compound & space group & system & functional & remark & result \\
\hline
Zn2SSe & P-4m2 & -1.5% biaxial strain in the (100) plane & Stillinger-Weber (force field) & - & energy relative to the unstrained structure 4.084 meV/atom; mean in-plane stress σ$_∥$ (positive = tensile) -2.060 GPa \\
Li$_2$TaNbO$_6$ & R-3 & +1.2% biaxial strain parallel to (0001) & DFT-PBE & - & energy relative to the unstrained structure 2.060 meV/atom; mean in-plane stress σ$_∥$ (positive = tensile) 2.827 GPa \\
ordered GaSe$_{0.5}$S$_{0.5}$ & - & two-dimensional structure, +0.5% in-plane biaxial strain & DFT (LDA) & doubtful & IP 6.31 eV \\
BaMnAsBi & I4/mmm & - & vdW-DF-C09 & - & largest atomic spin magnetic moment 3.758 Bohr magnetons \\
PtAgCu$_4$ & Cm & - & DFT-PBE & - & average Pt-site bond length (12 nearest neighbors) 2.702 Å \\
WMo & Cmmm & -1.5% biaxial strain in the (010) plane & DFT-PBE & doubtful & energy relative to the unstrained structure 11.64 meV/atom \\
SnSi$_2$Ge$_3$ & I-4m2 & - & PBE0 & - & calculated E$_g$^dir 1.399 eV \\
La4Zr3O12 & R-3 & - & PBE0@PBE & - & calculated E$_g$^dir 6.597 eV \\
PbCdTe$_2$ & R-3m & -0.5% biaxial strain parallel to (0001) & PET-OMat-S (machine-learned potential) & - & volume per atom 31.9 A^3/atom \\
Mg2SnO4 & Pbam & - & MACE-MPA-0 (machine-learned potential) & - & formation energy from the elements -2.39 eV atom⁻¹ \\
Sn$_3$Al & P-6m2 & - & PET-OMat-S (machine-learned potential) & - & formation energy from the elements 0.14 eV atom⁻¹ \\
lead titanate & Amm2 & fixed PbZrO$_3$ cell & MACE-MPA-0 (machine-learned potential) & - & wavenumber of the lowest-lying optical phonon at the Brillouin zone centre (negative if imaginary) -123.5 cm⁻¹ \\